PBE gives CdMnSe2 (R-3m, no. 166) (+1.5% [0001] uniaxial strain) a mean transverse strain of -0.491 %.
PBEsol gives TiTaC2 (R-3m, no. 166) (+0.8% [1-100] uniaxial strain) a mean transverse strain of -0.181 %.
PBE predicts that NiAs-type MoN (P63/mmc) (+1.2% uniaxial strain along [0001]) has a mean transverse strain of -0.342 %.
PBEsol gives TaWMo2C4 (P-6m2, no. 187) (+3% [1-100] uniaxial strain) a mean transverse strain of -1.262 %.
r²SCAN gives Rb4Au7Sn2 (R-3m) (+1.5% uniaxial strain along [0001]) a mean transverse strain of -0.577 %.
PBEsol predicts that AlGa3N4 (P3m1, no. 156) (-1.5% [11-20] uniaxial strain) has a mean transverse strain of 0.366 %.
PBE gives Pb6SnSe7 (I4/mmm, no. 139) (-1% [001] uniaxial strain) a mean transverse strain of 0.095 %.
r²SCAN predicts that LaYAl2O6 (R32, no. 155) (+1% [0001] uniaxial strain) has a mean transverse strain of -0.176 %.
PBE gives wurtzite copper iodide (+2% [0001] uniaxial strain) a mean transverse strain of -0.505 %.
PBEsol gives RuCuAl4 (P21/m) (-3% uniaxial strain along [001]) (remark: doubtful) a mean transverse strain of 1.171 %.
LDA predicts that Ta6CN2 (P312) (-1.2% uniaxial strain along [0001]) has a mean transverse strain of 0.354 %.
PBE+D3(BJ) gives TiMoS2Se2 (P3m1, no. 156) (-1% [1-100] uniaxial strain) a mean transverse strain of 0.235 %.
PBEsol predicts that Ge5Si7 (P3m1) (-1% uniaxial strain along [1-100]) has a mean transverse strain of 0.223 %.
PBEsol gives tetragonal zirconium oxysulfide (+3% [110] uniaxial strain) a mean transverse strain of -0.746 %.
PBE+D3(BJ) predicts that CdI2-type hafnium disulfide (-1% [11-20] uniaxial strain) has a mean transverse strain of 0.167 %.
r2SCAN+rVV10 gives SnPd4Te5Se5 (P3m1, no. 156) (-2.25% [1-100] uniaxial strain) a mean transverse strain of 1.116 %.
PBE gives cupric oxide (P42/mmc, no. 131) (+1.5% [001] uniaxial strain) a mean transverse strain of -0.635 %.
r²SCAN gives SiO2 (P6222) (+1% uniaxial strain along [1-100]) a mean transverse strain of -0.326 %.
PBEsol gives KNaNiF4 (I4mm) (+1% uniaxial strain along [110]) a mean transverse strain of -0.336 %.
PBEsol predicts that IrCo (R-3m) (-1.2% uniaxial strain along [0001]) has a mean transverse strain of 0.217 %.
PBEsol predicts that ScInN2 (P4/mmm, no. 123) (-1.5% [001] uniaxial strain) has a mean transverse strain of 0.436 %.
rev-vdW-DF2 predicts that NbWTe4 (P-6m2) (+1.2% uniaxial strain along [1-100]) has a mean transverse strain of -0.313 %.
LDA gives Hg2STe (R3m, no. 160) (-0.75% [11-20] uniaxial strain) a mean transverse strain of 0.273 %.
PBE gives Li2TiWO6 (R3, no. 146) (-1.5% [0001] uniaxial strain) a mean transverse strain of 0.367 %.
PBEsol gives LaB2C2 (P4/mbm, no. 127) (+0.5% [110] uniaxial strain) a mean transverse strain of -0.117 %.
r²SCAN gives Cd3Be3S5Se (P3m1, no. 156) (-1% [0001] uniaxial strain) a mean transverse strain of 0.348 %.
PBE predicts that Pt6ZnSn (P4/mmm, no. 123) (+2.4% [001] uniaxial strain) has a mean transverse strain of -0.837 %.
PBE predicts that anatase TiO2 (I41/amd) (-0.75% uniaxial strain along [001]) has a mean transverse strain of 0.223 %.
PBE predicts that InAl2Sb3 (P3m1) (+1% uniaxial strain along [1-100]) has a mean transverse strain of -0.245 %.
LDA gives Na2MgCd (P63/mmc, no. 194) (+3% [1-100] uniaxial strain) a mean transverse strain of -1.069 %.
PBE+D3(BJ) predicts that PtS2 (P-3m1) (-1.5% uniaxial strain along [11-20]) has a mean transverse strain of 0.749 %.
PBE predicts that gadolinium cuprate (I4/mmm, no. 139) (-1% [001] uniaxial strain) has a mean transverse strain of 0.135 %.